| formula | space group | system | theory | result |
|---|---|---|---|---|
| MoTi2NbN4 | #10 | same cell size and shape as ZrTi2NbN4 | GGA-PBEsol | density of states within about 0.2 eV of the Fermi energy 0.501 states/eV per atom |
| CsGeI3 | R3m | -0.5% biaxial strain in the (11-20) plane | GGA-PBEsol | lowest zone-centre optic mode frequency (negative when imaginary) 24.16 cm^-1 |